Computed values

Q: What does DFT (r2SCAN) give for NiBe4Al (R3m, rhombohedral)?
A: The E_f is -0.24 eV atom⁻¹.

Q: What does DFT (r2SCAN) give for La2RuSiAs (P4/nmm, tetragonal)?
A: The E_f is -1.22 eV atom⁻¹.

Task: estimate the r2SCAN+rVV10 result for gallium(III) sulfide (Ga2S3) (Cmc21, orthorhombic).
Answer: E_f -0.75 eV atom⁻¹
Experimentally, Ga2S3 (Cc) has a formation enthalpy of -122.8 kcal/mol, or -1.065 eV/atom (298 K).

Task: estimate the DFT (PBE) result for CsY2Te3 (P-6m2, hexagonal).
Answer: E_f -1.38 eV atom⁻¹

Task: estimate the DFT (r2SCAN) result for CaLa2PtGe2 (Pnma).
Answer: E_f -1.00 eV atom⁻¹

Q: What does DFT (r2SCAN) give for BaScCu8 (R-3m) (no spin)?
A: The E_f is -0.02 eV atom⁻¹.

Q: What does DFT (PBEsol) give for Pb3ZnGe5O14 (C2, monoclinic)?
A: The E_f is -1.56 eV atom⁻¹.

Q: What does DFT (r2SCAN) give for BaAl2Sn2 (I4/mmm, tetragonal)?
A: The E_f is -0.34 eV atom⁻¹.

Task: estimate the DFT (r2SCAN) result for TiWB4 (P6/mmm).
Answer: E_f -0.62 eV atom⁻¹

Task: estimate the DFT (r2SCAN) result for Na3AlO3 (C2/m, monoclinic).
Answer: E_f -2.21 eV atom⁻¹

Q: What does DFT (PBE) give for Pa3O6Cl (R-3m, rhombohedral)?
A: The E_f is -3.36 eV atom⁻¹.

Q: What does DFT (r2SCAN) give for Pt4PbP (P4/nmm, tetragonal)?
A: The E_f is -0.30 eV atom⁻¹.

Q: What does DFT (r2SCAN) give for YSiBr (P4/nmm, tetragonal)?
A: The E_f is -1.27 eV atom⁻¹.

Task: estimate the r2SCAN+rVV10 result for Cs2YbI4 (Cmce, orthorhombic) (ISPIN = 1).
Answer: E_f -1.77 eV atom⁻¹

Task: estimate the DFT (r2SCAN) result for MgIrGa3 (Pm-3m, cubic).
Answer: E_f -0.35 eV atom⁻¹

Q: What does DFT (r2SCAN) give for Ra2Sc2O5 (Pbam, orthorhombic)?
A: The E_f is -3.33 eV atom⁻¹.

Task: estimate the DFT (r2SCAN) result for CaPtAl4Si2 (R-3m, rhombohedral).
Answer: E_f -0.60 eV atom⁻¹

Q: What does r2SCAN+rVV10 give for K3WP3 (Cmce, orthorhombic)?
A: The E_f is -0.43 eV atom⁻¹.

Task: estimate the r2SCAN+rVV10 result for Tl3SbO3 (P-3).
Answer: E_f -0.90 eV atom⁻¹

Task: estimate the DFT (r2SCAN) result for CaPd3 (I4/mmm, tetragonal).
Answer: E_f -0.51 eV atom⁻¹

Q: What does DFT (r2SCAN) give for NaPdH (P4/mmm)?
A: The E_f is -0.23 eV atom⁻¹.

Q: What does DFT (r2SCAN) give for CaRu6P4 (P-6m2, hexagonal)?
A: The E_f is -0.71 eV atom⁻¹.

Task: estimate the DFT (r2SCAN) result for ThV2Si2 (I4/mmm, tetragonal).
Answer: E_f -0.64 eV atom⁻¹

Task: estimate the DFT (r2SCAN) result for Ba5Cd4Zn6O15 (C2/m, monoclinic).
Answer: E_f -1.91 eV atom⁻¹